compound; symmetry; case; theory; result
Nb2MoWS6Se2; P1; -1% (001) biaxial strain; rev-vdW-DF2; volume 18.7 Å³ per atom
Ta3W2Mo; Cmmm; -; PET-MAD-S 1.6 (machine-learned potential); lowest optical phonon at the zone centre (negative if imaginary) 95.23 cm⁻¹